Calculated properties

formula & space group & experimental value & method & formation energy [eV per atom] \\
\hline
LaCr2Si2 & I4/mmm & - & GGA-PBE & -0.42 \\
SrHgCdF6 & Imm2 & - & r²SCAN+rVV10 & -2.81 \\
alpha-NaAlO2 & R-3m & NaAlO2 (Pna21): formation enthalpy = -1137.3 kJ/mol (298 K) & r2SCAN meta-GGA & -2.81 \\
NiFeGaO4 & Imma & - & GGA-PBE & -1.32 \\